Crystal	Space group	Functional	Result
AgSiTeO6	No. 15	r²SCAN	elastic constant (C44) 36.4 GPa; elastic constant (C55) 25.7 GPa; elastic constant (C66) 82.0 GPa; elastic constant (C15) 2.5 GPa; elastic constant (C25) 0.9 GPa; elastic constant (C35) 8.4 GPa
BaMoCoP2	No. 119	r²SCAN	volume 19.9 Å³/atom
RaTeO3	No. 11	r²SCAN	hole mass (at 3° from a) 0.84 m_e; hole mass (at 3° from the normal to the ab plane) 3.6 m_e; hole mass (along b) 5.9 m_e
LaRh4Ge6	No. 121	r²SCAN	mean Bader basin volume (La) 20.6 Å³; mean Bader basin volume (Rh) 17.9 Å³; mean Bader basin volume (Ge) 17.4 Å³